First-principles data

[rev-vdW-DF2] subsurface interstitial H under the stepped Ir(211) surface, the most weakly bound atom of an adsorbed layer of 9.6 H atoms/nm² (7 per cell), with the others left on the surface, most stable site 2.15 to 4.3 Å deep: lowest of three vibrational eigenfrequencies with only the H atom free to move = 331 cm-1, H vibrational frequency (second highest of three modes, frozen lattice) = 353 cm-1, H vib. freq. (fixed host, max. of 3 modes) = 612 cm-1